α-cristobalite SiO₂(101) slab with single (Q3) silanols at a coverage of 4.9 nm⁻², S atom (in HMnS; bonded to H and Mn; accepting an H bond from O) of the adsorbed product of the step O-Mn(EtCp)* + H2S → O-Mn(SH)* + EtCpH (earlier: Mn(EtCp)2 binds at O-H and loses EtCp as EtCpH), coverage 0.61 per nm² / r2SCAN+rVV10 (remark: the product may have lower forms) / S-H bond distance 1.35 Å / S-Mn bond distance 2.32 Å / hydrogen-bond distance to the H of the donor O–H group 2.33 Å / height z (z = 0 at the top heavy atom of the adsorbate-free surface) 2.4 Å